Calculated properties

Si: the Si(001) surface with 1 As, 1 P, 1 Si and 2 H added, structure f8aaca
functional: PBEsol
energy from the start: -0.08 eV